Within RPA+rSE@PBEsol//r2SCAN+rVV10, NH3 adsorbed on amorphous SiO2 with 4.1 F per nm² (coverage 0.69 per nm², intact) (remark: not checked against measurements; one small patch, and a learned potential made the glass; the surface is metastable, as it has a lower form) is found to have an adsorption energy E_ads (negative = exothermic) of -0.59 eV.
Within rev-vdW-DF2//r2SCAN+rVV10, SiH2(NEt2)2 adsorbed on Si(111), with one CH3 on each top Si atom (molecularly adsorbed at 0.65 per nm²) (remark: not checked against measurements) is found to have an adsorption energy E_ads (negative = exothermic) of -0.50 eV.